First-principles data

| formula | space group | system | method | remark | formation energy with Fermi level in mid gap [eV] |
|---|---|---|---|---|---|
| Ba3NF3 | P21/m | O incorporated on the N sublattice (O_N), assuming phase equilibrium with the bulk decomposition products | r2SCAN with HSE06 band edges | further charges may be stable | -0.13 |
| double perovskite strontium yttrium tantalate | - | W incorporated on the Ta sublattice (W_Ta), in the growth regime where the defect forms most readily | r2SCAN with HSE06 band edges | further charges may be stable | -0.95 |
| LaPdSbO6 | P312 | Fe incorporated on the Sb sublattice (Fe_Sb), assuming phase equilibrium with the bulk decomposition products | r2SCAN with HSE06 band edges | - | 0.78 |
| AgMgVO4 | Pnma | Ni on Mg's site, in equilibrium with the phases into which the crystal would decompose | r2SCAN with HSE06 band edges | - | 0.18 |
| wurtzite gallium nitride | P63mc | Ge incorporated on the Ga sublattice (Ge_Ga), in the growth regime where the defect forms most readily | r2SCAN with HSE06 band edges | further charges may be stable | 0.18 |
| Nd2Ti2O5S2 | I4/mmm | Nb incorporated on the Ti sublattice (Nb_Ti), in the growth regime where the defect forms most readily | r2SCAN with HSE06 band edges | further charges may be stable | -0.50 |
| barium orthotitanate | P21/c | K incorporated on the Ba sublattice (K_Ba), 4e site at (0.31, 0.16, 0.07), most favorable growth conditions for the defect | r2SCAN with HSE06 band edges | - | -0.52 |
| beta-silicon carbide | - | Nb incorporated on the Si sublattice (Nb_Si), in the growth regime where the defect forms most readily | r2SCAN with HSE06 band edges | further charges may be stable | 2.88 |
| rhombohedral BaTiO3 | R3m | La on Ba's site, in the growth that favours it most | r2SCAN with HSE06 band edges | further charges may be stable | -1.40 |
| LiTaO2 | P63/mmc | N incorporated on the O sublattice (N_O), in the growth regime where the defect forms most readily | r2SCAN with HSE06 band edges | further charges may be stable | 0.17 |
| Sr5Ti2N6 | C2/c | O incorporated on the N sublattice (O_N), Wyckoff position 8f (0.06, 0.48, 0.38), at the chemical potential limit most favorable to the defect | r2SCAN with HSE06 band edges | further charges may be stable | 0.22 |
| yttrium oxyfluoride | Pnma | F-on-O antisite defect (F_O), in the growth regime where the defect forms most readily | r2SCAN with HSE06 band edges | further charges may be stable | -1.16 |
| calcium magnesium nitride | P-3m1 | Ca-on-Mg antisite defect (Ca_Mg), in the growth regime where the defect forms most readily | r2SCAN with HSE06 band edges | - | 0.79 |
| ZrSnF6 | P2/c | Nb incorporated on the Zr sublattice (Nb_Zr), in the growth regime where the defect forms most readily | r2SCAN+rVV10 with HSE06 band edges | - | 0.15 |
| θ-Al2O3 | C2/m | V on Al's site, site 4i at 0.34 0 0.18, in the growth that favours it most | r2SCAN with HSE06 band edges | further charges may be stable | 0.33 |
| CsTaB2O6 | Pmn21 | native B interstitial (B_i), in the growth regime where the defect forms most readily | r2SCAN with HSE06 band edges | further charges may be stable | -1.03 |
| ZnInGaO4 | R3m | Ba on Zn's site, in the growth that favours it most | r2SCAN with HSE06 band edges | - | 2.54 |
| ordered In0.25Al0.75N | Cm | Mn incorporated on the In sublattice (Mn_In), assuming phase equilibrium with the bulk decomposition products | r2SCAN with HSE06 band edges | - | 0.47 |
| Ba3(BO3)As | P63/mmc | La incorporated on the Ba sublattice (La_Ba), Wyckoff position 2b at (0, 0, 0.25), most favourable chemical potential limit for the defect | r2SCAN with HSE06 band edges | further charges may be stable | 0.21 |
| YAG (YAG) | - | Fe incorporated on the Y sublattice (Fe_Y), in the growth regime where the defect forms most readily | r2SCAN with HSE06 band edges | - | 1.38 |
| K2MgH4 | I4/mmm | Mn incorporated on the Mg sublattice (Mn_Mg), assuming phase equilibrium with the bulk decomposition products | r2SCAN with HSE06 band edges | - | 0.96 |
| ZnInAlO4 | Cmcm | Mn incorporated on the Zn sublattice (Mn_Zn), in the growth regime where the defect forms most readily | r2SCAN with HSE06 band edges | further charges may be stable | 0.10 |
| KNaNdTaO5 | P4/nmm | W incorporated on the Ta sublattice (W_Ta), in the growth regime where the defect forms most readily | r2SCAN with HSE06 band edges | - | -0.92 |
| Ba2SrTeO6 | R-3 | vanadium incorporated on the Te sublattice, in the growth regime where the defect forms most readily | r2SCAN with HSE06 band edges | further charges may be stable | 1.08 |